Compound & Space group & System & Functional & Remark & Result \\
\hline
VAu & R-3m & - & r2SCAN & - & Fermi velocity averaged over the Fermi surface 3.470 10⁵ m/s; modulus of rigidity (Hill average) 45.11 GPa; VRH-averaged elastic modulus E 125.4 GPa; structural energy difference relative to the P21/m form 230.7 meV/atom; Poisson's ratio from the Hill-averaged bulk and shear moduli 0.390; polycrystalline longitudinal elastic wave velocity v$_l$ 4.323 km s⁻¹ \\
NiAs-type ScTe & - & -2.4% uniaxial strain along [11-20], other dimensions held & LDA & doubtful & Fermi velocity averaged over the Fermi surface 2.893 10⁵ m/s \\
Ni$_2$AuZn & I4/mmm, no. 139 & -2.25% biaxial strain in the (001) plane & AM05 & - & Fermi velocity averaged over the Fermi surface 3.038 10⁵ m/s \\
BaLa$_2$Ir & R-3m, no. 166 & +1% biaxial strain in the (0001) plane & r²SCAN+SOC & doubtful & Fermi velocity averaged over the Fermi surface 2.909 10⁵ m/s \\
BS & P63mc & - & HSE06 & doubtful & Fermi velocity averaged over the Fermi surface 9.636 10⁵ m/s \\
AsS & P6$_3$mc, no. 186 & - & LDA & - & Fermi velocity averaged over the Fermi surface 3.691 10⁵ m/s \\
Ni3Ga & I4/mmm & - & AM05 & - & Fermi velocity averaged over the Fermi surface 1.833 10⁵ m/s \\
Sr$_2$PtZn & R3m, no. 160 & - & rMS-RPBEl & doubtful & Fermi velocity averaged over the Fermi surface 4.580 10⁵ m/s \\
SeTe & C2/m, no. 12 & - & LDA & doubtful & Fermi velocity averaged over the Fermi surface 7.090 10⁵ m/s \\
Cu3Au-type ZrPt$_3$ & - & - & OFR2 & doubtful & Fermi velocity averaged over the Fermi surface 3.727 10⁵ m/s \\
AuCuIn$_2$ & P3m1, no. 156 & - & LDA & doubtful & Fermi velocity averaged over the Fermi surface 8.209 10⁵ m/s \\
HfWB$_2$ & Amm2, no. 38 & - & PBEsol & doubtful & Fermi velocity averaged over the Fermi surface 4.847 10⁵ m/s \\
AgCu & P4/mmm, no. 123 & -1% uniaxial strain along [100] & LAK & doubtful & Fermi velocity averaged over the Fermi surface 12.52 10⁵ m/s \\
Hf$_2$InN & R-3m, no. 166 & -1% uniaxial strain along [11-20] & WC & doubtful & Fermi velocity averaged over the Fermi surface 4.630 10⁵ m/s \\
YbPd$_2$Pt & P4/mmm, no. 123 & +1.6% biaxial strain in the (001) plane & LDA & - & Fermi velocity averaged over the Fermi surface 0.673 10⁵ m/s \\
L10 AuCu & - & +1.6% uniaxial strain along [110] & WC & doubtful & Fermi velocity averaged over the Fermi surface 9.719 10⁵ m/s \\